Calculated properties

| crystal | system | theory | remark | piezoelectric stress constant e31 [C m⁻²] | piezoelectric stress constant e32 [C m⁻²] | piezoelectric stress constant e15 [C m⁻²] | piezoelectric stress constant e24 [C m⁻²] |
|---|---|---|---|---|---|---|---|
| Ca-substituted polar orthorhombic ZrO₂ with Ca on 3.12% of cation sites and 1.56% of the O sites vacant to compensate it | (001) film at -3% biaxial strain, one quasi-random Zr31CaO63 cell, single domain, axis 1 the long one and 3 along the polarization as counted from fluorite | r2SCAN+rVV10 | not checked against measurements | -0.23 | -2.27 | 0.06 | 0.85 |
| Al/Ta co-substituted Pca2₁ ZrO₂ (Al on 6.25% of cation sites, Ta on 6.25% of cation sites) | (001) film at -2% biaxial strain, one quasi-random Zr28Al2Ta2O64 cell, single domain, axis 1 the long one and 3 along the polarization as counted from fluorite | r2SCAN+rVV10 | not checked against measurements | -1.35 | -2.07 | -0.19 | 0.74 |